Computed values

| Formula | Symmetry | System | Functional | Remark | Result |
|---|---|---|---|---|---|
| PbZnPSb | Pmm2 | - | revPBE | doubtful | density of states within about 0.2 eV of the Fermi level 0.161 states/eV per atom |
| CoIrRuW | Pmmm | uniaxial strain ε = -0.75% along [100] | optB88-vdW | - | density of states within about 0.2 eV of the Fermi level 0.534 states/eV per atom; mean Fermi velocity 4.667 10⁵ m/s; energy relative to the unstrained cell 0.769 meV/atom; uniaxial stress, positive in tension -2.549 GPa |
| CoPdSe2 | R-3m | - | DFT (PBE) | - | density of states within about 0.2 eV of the Fermi level 0.890 states/eV per atom; mean Fermi velocity 2.448 10⁵ m/s |
| In3La | Pm-3m | - | DFT (PBE) | - | density of states within about 0.2 eV of the Fermi level 0.526 states/eV per atom |
| Ti4NbN5 | I4/m | +1.5% biaxial strain in the (001) plane | DFT (r2SCAN) | - | density of states within about 0.2 eV of the Fermi level 0.376 states/eV per atom; energy relative to the unstrained cell 8.384 meV/atom; mean in-plane stress, positive in tension 9.224 GPa |
| ReMoS4 | P-6m2 | - | PBE+D3(BJ) | - | density of states within about 0.2 eV of the Fermi level 0.571 states/eV per atom |
| Fe5Pt3Ni2 | P4/mmm | -3% biaxial strain in the (100) plane | revPBE | - | density of states within about 0.2 eV of the Fermi level 0.750 states/eV per atom; spin polarisation near the Fermi level -54.38 %; largest spin moment on one atom 2.845 μB |
| SnGe | I-4m2 | - | DFT-LDA | - | density of states within about 0.2 eV of the Fermi level 0.433 states/eV per atom; mean Fermi velocity 12.45 10⁵ m/s |
| Fe2Ni | Fm-3m | - | DFT (r2SCAN) | - | density of states within about 0.2 eV of the Fermi level 0.764 states/eV per atom; mean Fermi velocity 3.437 10⁵ m/s; spin polarisation near the Fermi level -67.67 %; largest spin moment on one atom 3.083 μB |
| NiRu2Co | P-6m2 | in the MoRu2Ni lattice | WC | - | density of states within about 0.2 eV of the Fermi level 1.695 states/eV per atom; mean Fermi velocity 2.372 10⁵ m/s; largest spin moment on one atom 0.000 μB |
| AlNi4Ce | Cmmm | in the CeNi4Si lattice | optB86b-vdW | doubtful | density of states within about 0.2 eV of the Fermi level 1.010 states/eV per atom |
| Ta2ZrN3 | P-3m1 | - | optB88-vdW | - | density of states within about 0.2 eV of the Fermi level 0.373 states/eV per atom |
| MoTiGe | R3m | - | DFT (r2SCAN) | - | density of states within about 0.2 eV of the Fermi level 0.851 states/eV per atom; mean Fermi velocity 3.495 10⁵ m/s |
| MoGeSi | I4mm | - | DFT (PBEsol) | - | density of states within about 0.2 eV of the Fermi level 0.135 states/eV per atom |
| WSiC2 | R3m | - | DFT-LDA | - | density of states within about 0.2 eV of the Fermi level 0.391 states/eV per atom; mean Fermi velocity 3.427 10⁵ m/s |
| AgTa | Cmmm | - | TPSS | - | density of states within about 0.2 eV of the Fermi level 0.663 states/eV per atom; mean Fermi velocity 5.669 10⁵ m/s |